DFT results

Task: estimate the MACE-MPA-0 (machine-learned potential) result for TiCoC2 (P4/nmm, #129).
Answer: frequency of the lowest Γ-point optical mode (negative values denote imaginary frequencies) -80.53 1/cm

Task: estimate the PET-OMat-S (machine-learned potential) result for TaAu2Cu (P4/mmm).
Answer: frequency of the lowest Γ-point optical mode (negative values denote imaginary frequencies) 75.98 1/cm

Task: estimate the DFT-HSE06 result for La3RhSe2 (I4/mmm, #139).
Answer: frequency of the lowest Γ-point optical mode (negative values denote imaginary frequencies) 23.57 1/cm

Task: estimate the PET-OMat-S (machine-learned potential) result for Sr2Ti2Sb2OF2 (I4/mmm, #139) (+2.25% biaxial strain in the (001) plane, other dimensions held).
Answer: frequency of the lowest Γ-point optical mode (negative values denote imaginary frequencies) 61.50 1/cm

Q: What does EAM (force field) give for α-Ti3Au (Pm-3m, #221)?
A: The frequency of the lowest Γ-point optical mode (negative values denote imaginary frequencies) is 116.7 1/cm.

Q: What does PET-OMat-S (machine-learned potential) give for RbTlZn2P2 (P-3m1, #164)?
A: The frequency of the lowest Γ-point optical mode (negative values denote imaginary frequencies) is 29.85 1/cm.

Task: estimate the DFT-PBEsol result for Hf5Pt4Au (P4/mmm, #123).
Answer: frequency of the lowest Γ-point optical mode (negative values denote imaginary frequencies) 29.96 1/cm

Task: estimate the PET-OMat-S (machine-learned potential) result for Sn2Si7C (R3m, #160).
Answer: frequency of the lowest Γ-point optical mode (negative values denote imaginary frequencies) 50.44 1/cm